First-principles data

We ran r2SCAN shifted to the HSE06 gap with spin–orbit coupling on cubic Rb3Bi in Fm-3m and found that its long-wavelength limit of the optical refractive index n∞ is 2.94, its optical dielectric constant is 8.63, its refractive index at a wavelength of 589 nm is 3.28, its direct-transition absorption onset at α = 1 × 10⁴ cm⁻¹ is 0.49 eV, its calculated blueshift of the absorption onset from the bandgap is 0.23 eV and its direct-transition absorption onset at α = 10 × 10⁴ cm⁻¹ is 1.66 eV.

We ran r2SCAN+rVV10 shifted to the HSE06 gap on Sr2SnS3 in C2/c and found that its long-wavelength limit of the optical refractive index n∞ is 2.53, its optical dielectric constant is 6.42, its refractive index at a wavelength of 589 nm is 2.82, its long-wavelength birefringence is 0.141, its Δn at 589 nm is 0.398 and its direct-transition absorption onset at α = 1 × 10⁴ cm⁻¹ is 2.65 eV.

When C26H20N2O8 in P-1 is calculated with r2SCAN+rVV10 shifted to the HSE06 gap, the long-wavelength limit of the optical refractive index n∞ is 1.81, the optical dielectric constant is 3.28, the refractive index at a wavelength of 589 nm is 1.87, the long-wavelength birefringence is 0.522, the Δn at 589 nm is 0.596 and the Abbe number (νd) is 18.

We ran r2SCAN+rVV10 shifted to the HSE06 gap on C7H5CuN4S in P21/c and found that its long-wavelength limit of the optical refractive index n∞ is 1.97, its optical dielectric constant is 3.88, its refractive index at a wavelength of 589 nm is 2.10, its long-wavelength birefringence is 0.328, its Δn at 589 nm is 0.396 and its direct-transition absorption onset at α = 1 × 10⁴ cm⁻¹ is 2.57 eV.

We ran r2SCAN+rVV10 shifted to the HSE06 gap on Ga3AsTe3 in Pmn21 and found that its long-wavelength limit of the optical refractive index n∞ is 3.19, its optical dielectric constant is 10.2, its refractive index at a wavelength of 589 nm is 3.75, its long-wavelength birefringence is 0.071, its Δn at 589 nm is 0.351 and its direct-transition absorption onset at α = 1 × 10⁴ cm⁻¹ is 1.25 eV.

When Na5Er4Si4O16F in I-4 is calculated with r2SCAN shifted to the HSE06 gap, the long-wavelength limit of the optical refractive index n∞ is 1.69, the optical dielectric constant is 2.86, the refractive index at a wavelength of 589 nm is 1.71, the long-wavelength birefringence is 0.006, the Δn at 589 nm is 0.006 and the Abbe number (νd) is 65.

We ran r2SCAN shifted to the HSE06 gap on magnesium carbodiimide in P63/mmc and found that its long-wavelength limit of the optical refractive index n∞ is 1.86, its optical dielectric constant is 3.47, its refractive index at a wavelength of 589 nm is 1.90, its long-wavelength birefringence is 0.683, its Δn at 589 nm is 0.732 and its Abbe number (νd) is 39.

When KBe2B2O4(BO3) in Pmn21 is calculated with r2SCAN shifted to the HSE06 gap, the long-wavelength limit of the optical refractive index n∞ is 1.53, the optical dielectric constant is 2.35, the refractive index at a wavelength of 589 nm is 1.54, the long-wavelength birefringence is 0.034, the Δn at 589 nm is 0.035 and the Abbe number (νd) is 81.